Simulation summary

At the r²SCAN+rVV10 level, C13Bi24 (P-3) shows a volume per atom of 27.3 Å^3/atom.